Calculations on K<sub>2</sub>VCl<sub>6</sub> in #58 with r²SCAN+U+rVV10 yield a mean electron effective mass of 2.30 electron masses.
Calculations on Na3Cr3TiSe8 in R-3m with r²SCAN yield a mean electron effective mass of 0.88 electron masses.
With r²SCAN+rVV10, we obtain for C<sub>9</sub>H<sub>4</sub>N<sub>2</sub>O<sub>4</sub>Pb in #14 a mean electron effective mass of 11.00 electron masses.
With r²SCAN+U, we obtain for Ag<sub>2</sub>NiSnF<sub>8</sub> in #10 a mean electron effective mass of 0.56 electron masses.
With r²SCAN+U+rVV10, we obtain for RbMgCrCl<sub>6</sub> in #149 a mean electron effective mass of 14.00 electron masses.
Calculations on double perovskite NaLaMgWO<sub>6</sub> in #12 with r²SCAN yield a mean electron effective mass of 1.70 electron masses.
Calculations on Sr<sub>2</sub>PbTiO<sub>6</sub> in #14 with r²SCAN yield a mean electron effective mass of 0.50 electron masses.
With r²SCAN, we obtain for alpha-quartz-type GaAsO4 in P3121 a mean electron effective mass of 0.44 electron masses.